* monoclinic Tc2OsSr2NaO9 (space group C2/m): r2SCAN meta-GGA volumetric mass density 6.71 g/cm3, cohesive energy 5.48 eV per atom
* orthorhombic MgI2O7 (space group Pmn21): r2SCAN meta-GGA volumetric mass density 4.41 g/cm3, energy above the convex hull of competing phases 163 meV atom⁻¹, cohesive energy 3.13 eV per atom